Calculated properties

formula & case & functional & remark & energy of adsorption, negative when adsorption is favorable [eV] \\
\hline
Co(CO)3(NO) adsorbed on hydroxylated monoclinic ZrO2(-111) with 4.5 × 10¹⁴ bridging OH per cm² & intact molecule, surface coverage 0.75 nm^-2 & RPBE-D3//r²SCAN+rVV10 & not checked against measurements & -0.42 \\